Calculated properties

DFT (r2SCAN) gives Zn2Pd3Ta (P4/mmm, no. 123) a shear elastic modulus of 69.3 GPa, a Young's modulus E of 184 GPa, a negative ratio of transverse to axial strain of 0.33, a density of 11.9 g/cm3, a modulus of hydrostatic compression of 179 GPa and a universal elastic anisotropy (A_U) of 1.0.
DFT (r2SCAN) gives SrTa2O11P2 (R-3m, no. 166) a shear elastic modulus of 58.7 GPa, a Young's modulus E of 146 GPa, a negative ratio of transverse to axial strain of 0.24, a density of 5.12 g/cm3, a modulus of hydrostatic compression of 88.3 GPa and a universal elastic anisotropy (A_U) of 1.0.
DFT (r2SCAN) gives Mg4Pd3Ag (R-3m) a shear elastic modulus of 31.5 GPa, a Young's modulus E of 85.0 GPa, a negative ratio of transverse to axial strain of 0.35, a density of 6.69 g/cm3, a modulus of hydrostatic compression of 94.3 GPa and a universal elastic anisotropy (A_U) of 3.3.
r2SCAN+rVV10 predicts that C4H9N4Sb (P-1, no. 2) has a shear elastic modulus of 5.2 GPa, a Young's modulus E of 13.4 GPa, a negative ratio of transverse to axial strain of 0.28, a density of 2.12 g/cm3, a modulus of hydrostatic compression of 9.7 GPa and a universal elastic anisotropy (A_U) of 3.3.
DFT (r2SCAN) gives Bi2SrO6 (P-31m, no. 162) a shear elastic modulus of 37.7 GPa, a Young's modulus E of 98.2 GPa, a negative ratio of transverse to axial strain of 0.30, a density of 6.92 g/cm3, a modulus of hydrostatic compression of 73.4 GPa and a universal elastic anisotropy (A_U) of 0.92.
DFT (r2SCAN) predicts that AuCa3 (Cmcm, no. 63) has a shear elastic modulus of 10.6 GPa, a Young's modulus E of 28.1 GPa, a negative ratio of transverse to axial strain of 0.32, a density of 3.99 g/cm3, a modulus of hydrostatic compression of 26.0 GPa and a universal elastic anisotropy (A_U) of 0.80.
DFT (r2SCAN) gives Yb3Zn11 (Immm) a shear elastic modulus of 36.7 GPa, a Young's modulus E of 94.2 GPa, a negative ratio of transverse to axial strain of 0.28, a density of 8.42 g/cm3, a modulus of hydrostatic compression of 72.6 GPa and a universal elastic anisotropy (A_U) of 0.59.
DFT (r2SCAN) predicts that GaCu4Ca (Cmmm, no. 65) has a shear elastic modulus of 44.4 GPa, a Young's modulus E of 116 GPa, a negative ratio of transverse to axial strain of 0.31, a density of 6.60 g/cm3, a modulus of hydrostatic compression of 98.5 GPa and a universal elastic anisotropy (A_U) of 0.11.
DFT (r2SCAN) gives ZnAu4Nb (P4/mmm, no. 123) a shear elastic modulus of 34.6 GPa, a Young's modulus E of 96.6 GPa, a negative ratio of transverse to axial strain of 0.40, a density of 15.5 g/cm3, a modulus of hydrostatic compression of 156 GPa and a universal elastic anisotropy (A_U) of 1.3.
r2SCAN+rVV10 predicts that CsGdS2 (P63/mmc) has a shear elastic modulus of 26.9 GPa, a Young's modulus E of 67.6 GPa, a negative ratio of transverse to axial strain of 0.25, a density of 5.03 g/cm3, a modulus of hydrostatic compression of 45.9 GPa and a universal elastic anisotropy (A_U) of 0.03.
DFT (r2SCAN) gives Pt7Pd2Ca3 (R-3m, no. 166) a shear elastic modulus of 63.9 GPa, a Young's modulus E of 169 GPa, a negative ratio of transverse to axial strain of 0.32, a density of 12.8 g/cm3, a modulus of hydrostatic compression of 156 GPa and a universal elastic anisotropy (A_U) of 0.36.
DFT (r2SCAN) predicts that Ta2Nb3Fe (Cmmm) has a shear elastic modulus of 49.0 GPa, a Young's modulus E of 135 GPa, a negative ratio of transverse to axial strain of 0.37, a density of 11.4 g/cm3, a modulus of hydrostatic compression of 175 GPa and a universal elastic anisotropy (A_U) of 0.75.
DFT (r2SCAN) gives Au3Sb2 (R-3m, no. 166) a shear elastic modulus of 23.1 GPa, a Young's modulus E of 64.3 GPa, a negative ratio of transverse to axial strain of 0.39, a density of 12.3 g/cm3, a modulus of hydrostatic compression of 97.5 GPa and a universal elastic anisotropy (A_U) of 9.4.
DFT (r2SCAN) predicts that AuAgF6 (P312, no. 149) has a shear elastic modulus of 12.3 GPa, a Young's modulus E of 33.3 GPa, a negative ratio of transverse to axial strain of 0.35, a density of 5.92 g/cm3, a modulus of hydrostatic compression of 34.7 GPa and a universal elastic anisotropy (A_U) of 3.6.
DFT (r2SCAN) predicts that In4PtNiSr2 (Amm2, no. 38) has a shear elastic modulus of 29.8 GPa, a Young's modulus E of 75.9 GPa, a negative ratio of transverse to axial strain of 0.27, a density of 7.66 g/cm3, a modulus of hydrostatic compression of 52.4 GPa and a universal elastic anisotropy (A_U) of 0.72.
DFT (r2SCAN) gives Fe2TaIn (Fm-3m) a shear elastic modulus of 89.5 GPa, a Young's modulus E of 225 GPa, a negative ratio of transverse to axial strain of 0.25, a density of 11.3 g/cm3, a modulus of hydrostatic compression of 152 GPa and a universal elastic anisotropy (A_U) of 0.38.